Calculated properties

SrLa2Bi9 (No. 123)
functional: r²SCAN+rVV10
EFG V_zz (Sr): 0.96 ×10²¹ V/m²
EFG asymmetry (Sr): 0.00
magnitude of the Sr quadrupole coupling constant: 7.11 MHz
highest Sr NQR frequency: 1.19 MHz

Ca3Zn2Ge2 (No. 12)
functional: r2SCAN
G: 31.4 GPa
Young modulus: 77.2 GPa
Poisson ratio (ν): 0.23
density: 4.04 g/cm³
bulk modulus (K): 45.0 GPa
A^U: 0.78

Y2Cu4GaSi3 (No. 115)
functional: r2SCAN
distance between the nearest copper and silicon atoms: 2.32 angstrom
distance between the nearest copper and gallium atoms: 2.43 angstrom
distance between the nearest yttrium and silicon atoms: 3.02 angstrom

CaLaSbTe (No. 160)
functional: r²SCAN+rVV10
energy spacing of the two uppermost valence bands: 0.00 eV

LaNiSb (No. 186)
functional: r2SCAN
La 5d orbital occupancy per atom: 2.1
E_F-referenced center of mass of the occupied La 5d partial DOS: -2.51 eV
La 4f orbital occupancy per atom: 0.2
E_F-referenced center of mass of the occupied La 4f partial DOS: -1.65 eV
Ni 3d orbital occupancy per atom: 9.0
E_F-referenced center of mass of the occupied Ni 3d partial DOS: -1.54 eV

Y2Rh4Ga3Al (No. 115)
functional: r2SCAN
absorption cross section per particle volume (C_abs/V) for a small sphere immersed in water, 400 to 700 nm: 19 μm²/μm³
absorption cross section per particle volume (C_abs/V) for a small sphere immersed in water, 700 to 1350 nm: 5.1 μm²/μm³

ReTeSCl4 (No. 82)
functional: r²SCAN+rVV10
Re 5d orbital occupancy per atom: 5.5
occupied Re 5d band center relative to the valence band maximum: -2.93 eV
Te 5s orbital occupancy per atom: 1.9
occupied Te 5s band center relative to the valence band maximum: -10.63 eV
Te 5p orbital occupancy per atom: 3.1
S 3p orbital occupancy per atom: 4.1

TaRu3 (No. 62)
functional: r2SCAN
unscreened intraband plasma energy: 3.96 eV
smallest principal Drude plasma energy ħω_p: 3.12 eV
lowest plasmon excitation energy: 10.98 eV
−ε_1/ε_2 at 633 nm: 0.03
solar-weighted absorptance of an optically thick sample: 31 %
T_lum (film thickness 10 nm): 10 %

C12H26S2 (No. 2)
functional: r²SCAN+rVV10 shifted to the HSE06 gap
n_∞: 1.67
optical permittivity ε_opt: 2.79
optical constant n at 589 nm: 1.69
long-wavelength birefringence: 0.052
Δn(589 nm): 0.055
Abbe number: 53

EuHI (No. 129)
functional: r²SCAN+rVV10
11 component of the elastic stiffness tensor in Voigt notation: 69.5 GPa
12 component of the elastic stiffness tensor in Voigt notation: 15.7 GPa
13 component of the elastic stiffness tensor in Voigt notation: 19.2 GPa
33 component of the elastic stiffness tensor in Voigt notation: 17.3 GPa
44 component of the elastic stiffness tensor in Voigt notation: 20.7 GPa
66 component of the elastic stiffness tensor in Voigt notation: 27.7 GPa

ScNiPtGa (P-3m1)
functional: r2SCAN
distance between the nearest nickel and gallium atoms: 2.48 angstrom
distance between the nearest platinum and gallium atoms: 2.56 angstrom
distance between the nearest scandium and nickel atoms: 2.60 angstrom

Mg5Rh6Ge (Immm)
functional: r2SCAN
EFG V_zz (Ge): 1.46 ×10²¹ V/m²
EFG asymmetry (Ge): 0.95
magnitude of the Ge quadrupole coupling constant: 6.90 MHz
highest Ge NQR frequency: 1.06 MHz